First-principles data

[rev-vdW-DF2] substitutional As on the S site in freestanding 1T-ZrS₂ monolayer (remark: a further charge may be stable): thermodynamically stable charge state with the Fermi level at mid-gap = -1 e
[PBEsol] polar orthorhombic (Pca21) Hf₀.₅Zr₀.₅O₂ with Lu on 3.12% of the cation sites and Ta on 3.12% of the cation sites, zero external stress, random alloy modelled by one Hf₁₅Zr₁₅LuTaO₆₄ SQS: mean static k value at fixed strain = 24.4, static k value along the long a-axis at fixed strain = 21.5, static dielectric constant along b at fixed strain = 26.9, κ along the polar axis c (static, fixed strain) = 24.7
[HSE06 on r²SCAN geometries] amorphous In-Ga-Zn oxide (In:Ga:Zn = 1:3:2), Ga atom (neighbours O at 1.81, 1.83, 1.88 and 1.91 Å; nearest metal Zn at 2.85 Å; 4.44 Å from the defect) at an O vacancy (charge +1; the missing O was bonded to 1 Ga and 3 Zn; nearest metals Zn at 1.4 Å, Ga at 1.6 Å, Ga at 3.2 Å, Zn at 3.2 Å and Ga at 3.6 Å) (remark: a learned potential made the glass; this form is never the stable one in HSE06): N_s↑ − N_s↓ in the atom's PAW sphere = 0.001 electrons, p spin population ρ_p inside the atom's PAW sphere = 0.001 electrons, local d spin magnetization in the PAW sphere = 0.001 electrons
[LC-ωPBE-D3(BJ)/SMD//B3LYP-D4] Si-H scission by F⁻(aq) (SiGe model cluster: Si(GeH₃)₂(OH)-H), associative pathway, 3 additional explicit waters, etchant concentration 1 mol/L (remark: this method missed its lab check; no saddle was found, so a constrained structure stands in for it): G(TS2) − G(separated reactants) for the Si–H bond-breaking step at 25 °C = 99.2 kJ/mol
[ωB97M(2)//PBE0-D3(BJ)] gas-phase reaction AlH2(OMe) → AlH + MeOH (remark: not checked against measurements): enthalpy of reaction at 298 K = 249.7 kJ/mol
[r²SCAN ΔSCF on r²SCAN+rVV10 geometries] clean RuAl(110) surface, Si atom (bonded to 4 Br) of intact adsorbed SiBr4, surface concentration Γ = 1.00 nm⁻² (remark: its lab check passed, but had no case like this; at best metastable, as a reacted form is lower): Si 2p3/2 binding energy (referenced to the Fermi level, calibrated to one measured line) = 102.40 eV
[r²SCAN+rVV10] single Ru adatom on 0.25 ML O/Ru(0001) (remark: this method missed its lab check on metal adatoms; the slab's magnetism may be an artefact; the added element's arrangement is assumed; one such structure, met by chance): adsorption energy vs. the gas-phase atom in the incorporated or restructured geometry = -4.480 eV
[HSE06] wurtzite AlN (P63mc), P on Al's site, charge -3, spin 1/2, about C1 symmetry, nucleus: Al with 4 N at 1.86 to 1.92 Å and 1 P at 2.55 Å, 2.55 Å from the atom with the most spin (remark: this charge is never the stable one): ²⁷Al nuclear quadrupole coupling constant (NQCC) = -4.10 MHz, asymmetry parameter η = 0.68, integrated spin magnetization in the atom's Voronoi volume = 0.018 electrons, N_s↑ − N_s↓ in the atom's PAW sphere = -0.001 electrons, p contribution to the site's PAW-sphere spin magnetisation = 0.001 electrons, d-projected spin magnetization within the atom's PAW sphere = 0.005 electrons
[r²SCAN+rVV10] a-SiCN:H with 39 at.% H (modeled as Si₃₆N₂₂C₂₈H₅₄), reaction Si-N + H2 → Si-H + H-N of one molecule with one Si-N bond, one typical 1.78 Å Si–N bond, bonded neighbours: 3 N and 1 C for the target Si, 3 Si for the outgoing N, whose back-bonds lie at 120° and 125° to the bond (remark: this method missed its lab check on reaction energies; the glass is a bond-switching model): ΔG_rxn (25 °C, each gas at 1 bar) = 1.63 eV, ΔG_rxn (400 °C, each gas at 1 bar) = 2.14 eV, ΔG_rxn (900 °C, each gas at 1 bar) = 2.84 eV
[scalar-relativistic r²SCAN] neutral Sc atom interacting with a neutral W atom in vacuum, lowest electronic state found, classical scattering, repulsive part of the potential, Sc projectile on a stationary W target, lab-frame energy (remark: not checked against measurements): elastic stopping cross section at 124 eV = 159 eV Å², elastic stopping cross section at 373 eV = 307 eV Å², elastic stopping cross section at 1245 eV = 577 eV Å², elastic stopping cross section at 3734 eV = 919 eV Å²
[r²SCAN+rVV10//rev-vdW-DF2] reaction CoCp(CO)* → Co(Cp)* + CO* on Si-terminated CoSi2(111) (remark: this method puts whole depositions too far uphill): ΔE of reaction with adsorbates at infinite separation = -1.20 eV
[r²SCAN+rVV10] RuO₂/o-Hf₀.₅Zr₀.₅O₂/RuO₂ stack in short circuit ((001)-oriented Pca2_1 film, O-terminated (100) electrodes), 8 cation planes thick, ordered alloy, rutile RuO2 strained to fit the film, abrupt single-domain model, polarization counted from cubic fluorite (remark: not checked against measurements; the film became distorted at an interface): zero-field out-of-plane polarisation of the structure at the film centre, referenced to the cubic fluorite phase = 34.8 μC/cm2, out-of-plane strain ε_33 at the film's midplane (reference: bulk at the same in-plane lattice) = 0.4 %, bulk-averaged out-of-plane polar cation–anion offset Δz_bulk = 0.29 Å
[ωB97X-D3(BJ)] gaseous ZnMe(NC4H8), name: methyl(pyrrolidino)zinc: Hirshfeld charge on Zn = 0.50 e, methyl ligand charge (Hirshfeld) = -0.22 e, Hirshfeld charge on the pyrrolidino ligand = -0.29 e
[HSE06 on r²SCAN geometries] amorphous indium-gallium oxide (1:1 In:Ga), O atom (neighbours Ga at 1.86 Å (which has 3 O), Ga at 1.94 Å (5 O), In at 2.07 Å (7 O); 3.32 Å from the defect) at an O vacancy (charge 0; the missing O was bonded to 1 In and 2 Ga; nearest metals Ga at 1.6 Å, In at 1.6 Å, Ga at 2.7 Å, Ga at 3.0 Å and In at 3.2 Å) (remark: such values missed their lab check; a learned potential made the glass): ¹⁷O C_Q = 5.72 MHz, electric field gradient asymmetry parameter = 0.48
[rev-vdW-DF2] MoH2Cp adsorbed on Si-terminated Mo3Si(110): adsorbate net charge from Bader charge analysis = -0.04 e, change in work function due to adsorption of one adsorbate per 1.35 nm² = -0.62 eV, highest unscaled harmonic adsorbate frequency ω_max = 3163 cm⁻¹
[r²SCAN+rVV10] OH-terminated amorphous SiO₂ (4.1 OH nm⁻²), reaction O-H* + HfCpCl3 → O-HfCl3* + CpH (HfCpCl3 = trichloro(cyclopentadienyl)hafnium), 1.45 nm² supercell (remark: this method missed its lab check on barriers; one patch of a glass that a learned potential made; the reference surface relaxed to a lower form; the slab has a lower form): E_TS relative to the separated reactants = -0.02 eV
[HSE06] Al2O3 on Al0.25Ga0.75N(0001), O atom (bonded to 2 Al at 1.78 to 1.96 Å and 1 Ga at 1.94 Å; 1.1 Å into the amorphous Al2O3 from the interface at the Ga face (0001) of Al0.25Ga0.75N) in a stack (remark: one small model of the interface; the glass has partly ordered): net charge on O from ground-state IAO population analysis = -0.82 e
[r²SCAN+rVV10] OH-terminated amorphous HfO₂ (6.7 OH nm⁻²), reaction [C6H13S]* + Hf(NMe2)4 → NMe2* + [C6H13S]Hf(NMe2)3 (Hf(NMe2)4 = tetrakis(dimethylamido)hafnium) at a full inhibitor layer of hexanethiol (bound by HexSH + OH* → C6H13S* + H2O; 4.2 per nm²), 1.19 nm² supercell (remark: not checked against measurements; one patch of a glass that a learned potential made; the separated products may be too high): reaction energy between isolated reactants and isolated products = 1.87 eV
[r²SCAN molecular dynamics] clean Cu(111), one impact of a neutral 5 eV Cl atom, launched straight down at a 0 K slab, toward a spot 0.1 Å from the highest Cu atom, on a line 0.10 Å from a top Cu and 1.36 Å from another Cu 2.1 Å below the top, depths counted down from the highest host atom, negative values lying above it (remark: one trajectory, not a mean): projectile d_NN (t = 102.3 fs) = 3.30 Å, projectile d_NN (t = 142.5 fs) = 3.05 Å, projectile d_NN (t = 172.9 fs) = 2.48 Å, projectile d_NN (t = 198.4 fs) = 1.88 Å, projectile d_NN (t = 242.8 fs) = 2.69 Å, projectile d_NN (t = 283 fs) = 2.43 Å
[r²SCAN-D4//ωB97X-D3(BJ)] gaseous SiF3(OCH2CF3), name: trifluoro(2,2,2-trifluoroethoxy)silane (remark: not checked against measurements): vertical ionization potential = 11.90 eV, adiabatic IE = 10.97 eV
[HSE06//r²SCAN+rVV10] hydroxylated β-Ga₂O₃(010) slab with terminal and bridging OH densities of 5.8 and 5.8 nm⁻², respectively, plus 1.5 adsorbed HF per nm², 1.37 nm² surface cell: vacuum level offset between the modified and unmodified surfaces (modified minus unmodified), referenced to the bulk-like region of the slab = 0.29 eV
[RPBE on r²SCAN+rVV10 geometries] WN/o-ZrO₂/WN stack in short circuit ((001)-oriented Pca2_1 film, W-terminated (0001) electrodes), film: 8 cation layers, single domain, electrodes: NiAs-type WN strained to film, interfaces: abrupt, polarization reference: cubic fluorite (remark: not checked against measurements; the electrode is strained by up to 6.8%): out-of-plane electric field E_z inside the film (negative if antiparallel to P) = 0.0 MV/cm
[RPBE ΔSCF on r²SCAN+rVV10 geometries] gaseous (N,N'-diisopropylacetamidinato)copper dimer ([Cu(iPr-amd)]2), C atom (bonded to 2 N and C; one of 2 alike), isolated gas-phase molecule (remark: its lab check passed, but lacked some of these elements): C 1s XPS binding energy on the vacuum scale with single-line experimental calibration = 291.07 eV, E_B(C 1s) − E_B(C 1s of C bonded to 4 H in gas-phase CH₄) = 0.23 eV
[r²SCAN molecular dynamics] bare α-Al2O3(0001), recoil ejection of O from the surface, 1.37 nm² slab at 0 K, O launched at 14.14 eV along the outward normal from 0.14 Å below the top atom, 3 bonds to substrate Al, single run: local magnetic moment in the atomic spheres of the O at 4.19 fs = 0.00 μ_B, local magnetic moment in the atomic spheres of the O at 8.7 fs = 0.00 μ_B, local magnetic moment in the atomic spheres of the O at 12.9 fs = 0.00 μ_B, local magnetic moment in the atomic spheres of the O at 18.65 fs = 0.60 μ_B, local magnetic moment in the atomic spheres of the O at 25.05 fs = 1.01 μ_B, local magnetic moment in the atomic spheres of the O at 32 fs = 1.07 μ_B
[r²SCAN + Landauer transport] Σ13 (510)[001] symmetric tilt grain boundary in CsCl-type NiAl (remark: this method missed its lab check on pure metals' clean boundaries): areal resistance = 0.476 fΩ m², mean electron reflectance = 32.0 %, G/A (Landauer) = 0.6722 ×10¹⁵ S/m²
[ωB97M-V//ωB97X-D3(BJ)] the gas-phase reaction Ru(EtCp)(dmpd) + C6H5OH → Ru(OC6H5)(dmpd) + EtCpH, second reactant: a molecular model of a phenolic hydroxyl; surface modeled: an oxidised carbon mask, or a resist; EtCpH: 1-ethylcyclopentadiene, dmpd: 2,4-dimethylpentadienyl (remark: not checked against measurements; the saddle lies below the separated products): 298 K activation enthalpy for the singlet channel measured from the separated-reactant asymptote = 151.0 kJ/mol
[optB88-vdW//rev-vdW-DF2] Si-terminated hexagonal MoSi₂(101̄1) with adsorbed (CH₃)₃CNH₂ (remark: the same calculation in rev-vdW-DF2 missed its lab check): E_ads (negative if bound) = -1.28 eV, E_f [CH₄(g)/NH₃(g)/H₂(g) reference] = 1.32 eV
[rev-vdW-DF2] adsorbed SiH₃N(CH₃)₂ on Mo(321) (remark: some starts fell apart, so it may be short-lived): shortest adsorbate-to-substrate N–Mo bond distance = 2.33 Å, shortest adsorbate-to-substrate Si–Mo bond distance = 2.48 Å, shortest adsorbate-to-substrate H–Mo bond distance = 1.84 Å, C-N bond length of the adsorbed species = 1.48 Å, N-Si bond length of the adsorbed species = 1.90 Å, d_max(Si-H) within the adsorbate = 1.77 Å
[PBE0-D3(BJ) on r²SCAN+rVV10 geometries] amorphous In2O3, reaction In-O + H2O → In-OH + H-O of one molecule with one In-O bond, at one 2.19 Å bond picked as typical, with the attacked In bonded to 6 O, and the leaving O to 4 In at angles of 98°, 106° and 108° to the bond (remark: a learned potential made the glass; the molecule falls apart with no barrier; the attacked bond doesn't fully break): calculated product-state energy gap of the cell at the Gamma point = 2.87 eV
[r²SCAN with half a core hole] a-InGaZnO₄ obtained at a quenching rate of 3 K ps⁻¹, O atom (neighbours Ga at 1.81 Å (which has 4 O), Zn at 2.01 Å (4 O), In at 2.13 Å (5 O); 2.88 Å from the defect) at an O vacancy (charge 0; the missing O was bonded to 1 In and 2 Ga; nearest metals Ga at 1.5 Å, Ga at 1.7 Å, In at 2.4 Å, In at 3.2 Å and Ga at 3.6 Å) (remark: such values missed their lab check; a learned potential made the glass): O K-edge XAS onset shift vs. the same atom in the defect-free structure = -0.37 eV, O K-edge absorption centroid shift relative to the same atom without the defect = -0.06 eV
[ωB97M-V//ωB97X-D3(BJ)] gas-phase NH₃⁺ formation via e⁻ + NiCl₂(NH₃) → NiCl₂ + NH₃⁺ + 2e⁻ (remark: not checked against measurements): E_th (thermochemical, 0 K) = 11.30 eV
[scalar-relativistic r²SCAN] neutral Si atom interacting with a neutral Nb atom in vacuum, lowest state identified, negative values mean the niobium end is negative: dipole moment μ at an interatomic distance of 0.5 Å = 4.47 D, dipole moment μ at an interatomic distance of 0.6 Å = 5.37 D, dipole moment μ at an interatomic distance of 0.7 Å = 4.71 D, dipole moment μ at an interatomic distance of 0.8 Å = 3.27 D, dipole moment μ at an interatomic distance of 0.9 Å = 2.34 D, dipole moment μ at an interatomic distance of 1 Å = 2.05 D